[r²SCAN] SmBiMn2Si2O10 in C2 (remark: 4f moments left out): maximum local moment m_max = 3.12 Bohr magnetons, magnetization = 0.00 T, energetic preference for ferromagnetism over the lowest-lying alternative ordering = -7 meV per magnetic atom
[r²SCAN] tetragonal Ca7La2Sm2O9 (calcium lanthanum samarium oxide) in I4/mmm, tetragonal (remark: 4f moments left out): maximum local moment m_max = 0.13 Bohr magnetons, magnetization = 0.04 T, modulus of the electron spin polarization P(E_F) = 54 %
[r²SCAN+U] monoclinic AgNiFe4F15 (silver nickel iron fluoride) in P2_1/m, monoclinic: maximum local moment m_max = 4.07 Bohr magnetons, magnetization = 0.00 T, energetic preference for ferromagnetism over the lowest-lying alternative ordering = -97.8 meV per magnetic atom
[r²SCAN+U+rVV10] orthorhombic BiNi2AlO6 (bismuth nickel aluminum oxide) in Pca2_1, orthorhombic: maximum local moment m_max = 1.28 Bohr magnetons, magnetization = 0.23 T, energetic preference for ferromagnetism over the lowest-lying alternative ordering = 2.8 meV per magnetic atom
[GGA-PBEsol] tetragonal V-Cr-Ni compound V9Cr3Ni4 in P-42m, tetragonal: maximum local moment m_max = 1.14 Bohr magnetons, magnetization = 0.12 T, modulus of the electron spin polarization P(E_F) = 6 %
[r²SCAN+rVV10] Fe4VSe5 in P21/c (remark: the magnetic order is undecided): maximum local moment m_max = 3.10 Bohr magnetons, magnetization = 0.00 T, modulus of the electron spin polarization P(E_F) = 0.00 %, energetic preference for ferromagnetism over the lowest-lying alternative ordering = -231 meV per magnetic atom
[r²SCAN+U] CrVO4-type titanium(III) orthophosphate in Cmcm, orthorhombic: maximum local moment m_max = 0.70 Bohr magnetons, magnetization = 0.00 T, energetic preference for ferromagnetism over the lowest-lying alternative ordering = -20 meV per magnetic atom
[r²SCAN+U+rVV10] hexagonal CuFeRh2O5 (copper iron rhodium oxide) in P6_3/mmc, hexagonal (remark: the magnetic order is undecided): maximum local moment m_max = 3.66 Bohr magnetons, magnetization = 0.00 T
[r²SCAN] Ti3RuGa2Ge3 in P-421m (remark: the magnetic order is undecided): maximum local moment m_max = 0.38 Bohr magnetons, magnetization = 0.05 T, modulus of the electron spin polarization P(E_F) = 15 %, energetic preference for ferromagnetism over the lowest-lying alternative ordering = 1 meV per magnetic atom
[r²SCAN] La3Hf4N3 in P312 (remark: the magnetic order is undecided): maximum local moment m_max = 0.24 Bohr magnetons, magnetization = 0.01 T, modulus of the electron spin polarization P(E_F) = 6 %, energetic preference for ferromagnetism over the lowest-lying alternative ordering = 3 meV per magnetic atom
[r²SCAN] Mn2IrAl in I-4m2: maximum local moment m_max = 3.59 Bohr magnetons, magnetization = 0.01 T, modulus of the electron spin polarization P(E_F) = 62 %, energetic preference for ferromagnetism over the lowest-lying alternative ordering = -125 meV per magnetic atom
[r²SCAN] RbVF3 in P63/mmc: maximum local moment m_max = 2.14 Bohr magnetons, magnetization = 0.00 T, energetic preference for ferromagnetism over the lowest-lying alternative ordering = -180 meV per magnetic atom
[r²SCAN+rVV10] monoclinic Co3Ag3Sb4 (cobalt silver antimonide) in Pm, monoclinic (remark: the magnetic order is undecided): maximum local moment m_max = 0.56 Bohr magnetons, magnetization = 0.00 T, modulus of the electron spin polarization P(E_F) = 0.00 %
[r²SCAN] triclinic PdHf2O5 (palladium hafnium oxide) in P-1, triclinic (remark: the magnetic order is undecided): maximum local moment m_max = 0.19 Bohr magnetons, magnetization = 0.01 T, modulus of the electron spin polarization P(E_F) = 57 %, energetic preference for ferromagnetism over the lowest-lying alternative ordering = 0.0 meV per magnetic atom
[r²SCAN] orthorhombic Ba-Hf-Sn compound BaHf5Sn3 in Cmcm, orthorhombic: maximum local moment m_max = 0.40 Bohr magnetons, magnetization = 0.00 T, modulus of the electron spin polarization P(E_F) = 0.00 %, energetic preference for ferromagnetism over the lowest-lying alternative ordering = -13 meV per magnetic atom
[r²SCAN] orthorhombic Cs2KOsO6 (cesium potassium osmium oxide) in Fmm2, orthorhombic (remark: the magnetic order is undecided): maximum local moment m_max = 0.80 Bohr magnetons, magnetization = 0.06 T, energetic preference for ferromagnetism over the lowest-lying alternative ordering = 0.0 meV per magnetic atom
[r²SCAN] orthorhombic Mn4Fe3S7 (manganese iron sulfide) in Pmmn, orthorhombic: maximum local moment m_max = 3.87 Bohr magnetons, magnetization = 0.00 T
[r²SCAN+rVV10] monoclinic Fe2ScSbS5 in P2_1/m, monoclinic: maximum local moment m_max = 3.08 Bohr magnetons, magnetization = 0.00 T, modulus of the electron spin polarization P(E_F) = 0.00 %
[HSE] hexagonal TiVO2 (titanium vanadium oxide) in P6_3/mmc, hexagonal: maximum local moment m_max = 2.11 Bohr magnetons, magnetization = 0.00 T, energetic preference for ferromagnetism over the lowest-lying alternative ordering = -291 meV per magnetic atom
[r²SCAN+U] tetragonal Cr2SiO4 (chromous orthosilicate) in P4_2/mcm, tetragonal: maximum local moment m_max = 2.92 Bohr magnetons, magnetization = 0.00 T, energetic preference for ferromagnetism over the lowest-lying alternative ordering = -233 meV per magnetic atom
[r²SCAN] tetragonal Mn-Co-Ir compound MnCo2Ir in P4/nmm, tetragonal: maximum local moment m_max = 3.51 Bohr magnetons, magnetization = 1.86 T, modulus of the electron spin polarization P(E_F) = 23 %, energetic preference for ferromagnetism over the lowest-lying alternative ordering = 29 meV per magnetic atom
[r²SCAN] hexagonal Y-Co compound YCo in P6_3/mmc, hexagonal: maximum local moment m_max = 1.36 Bohr magnetons, magnetization = 0.00 T, modulus of the electron spin polarization P(E_F) = 0.00 %, energetic preference for ferromagnetism over the lowest-lying alternative ordering = -42.1 meV per magnetic atom [experimental value: YCo (amorphous): saturation moment per atom = 0.3 μB (film, 4.2 K)]
[r²SCAN] hexagonal Nb-Fe-Cu compound Nb2Fe3Cu in P6_3/mmc, hexagonal: maximum local moment m_max = 2.39 Bohr magnetons, magnetization = 0.00 T, modulus of the electron spin polarization P(E_F) = 0.00 %, energetic preference for ferromagnetism over the lowest-lying alternative ordering = -93.4 meV per magnetic atom
[r²SCAN] cubic Mn2Ni2SbAs in F-43m, cubic: maximum local moment m_max = 3.83 Bohr magnetons, magnetization = 0.99 T, modulus of the electron spin polarization P(E_F) = 68 %, energetic preference for ferromagnetism over the lowest-lying alternative ordering = 171 meV per magnetic atom
[r²SCAN] tetragonal Fe-Ga-Al compound Fe2Ga3Al5 in P4/mmm, tetragonal: maximum local moment m_max = 1.83 Bohr magnetons, magnetization = 0.00 T, modulus of the electron spin polarization P(E_F) = 0.00 %, energetic preference for ferromagnetism over the lowest-lying alternative ordering = -125 meV per magnetic atom
[r²SCAN] monoclinic ScMn3Si (scandium manganese silicide) in Pm, monoclinic: maximum local moment m_max = 3.71 Bohr magnetons, magnetization = 0.06 T, modulus of the electron spin polarization P(E_F) = 6 %, energetic preference for ferromagnetism over the lowest-lying alternative ordering = -210 meV per magnetic atom
[r²SCAN+U] triclinic LaMnHfO5 (lanthanum manganese hafnium oxide) in P1, triclinic: maximum local moment m_max = 3.36 Bohr magnetons, magnetization = 0.00 T, energetic preference for ferromagnetism over the lowest-lying alternative ordering = -12 meV per magnetic atom
[r²SCAN+rVV10] Ir4OS7 in P2/m (remark: the magnetic order is undecided): maximum local moment m_max = 0.20 Bohr magnetons, magnetization = 0.03 T, modulus of the electron spin polarization P(E_F) = 13 %, energetic preference for ferromagnetism over the lowest-lying alternative ordering = 0.1 meV per magnetic atom
[r²SCAN] monoclinic Ag2SiO3(O2) in P2_1, monoclinic: maximum local moment m_max = 0.57 Bohr magnetons, magnetization = 0.00 T, energetic preference for ferromagnetism over the lowest-lying alternative ordering = -8 meV per magnetic atom
[r²SCAN+rVV10] trigonal MgMnTe2 (magnesium manganese telluride) in P3m1, trigonal: maximum local moment m_max = 4.37 Bohr magnetons, magnetization = 0.00 T, energetic preference for ferromagnetism over the lowest-lying alternative ordering = -62 meV per magnetic atom
[r²SCAN] triclinic Na4NbO5 (sodium niobium oxide) in P-1, triclinic (remark: the magnetic order is undecided): maximum local moment m_max = 0.57 Bohr magnetons, magnetization = 0.09 T, energetic preference for ferromagnetism over the lowest-lying alternative ordering = 0.0 meV per magnetic atom
[r²SCAN+U] monoclinic Cu2CrO5 (copper chromium oxide) in C2/c, monoclinic: maximum local moment m_max = 0.66 Bohr magnetons, magnetization = 0.00 T, energetic preference for ferromagnetism over the lowest-lying alternative ordering = -30 meV per magnetic atom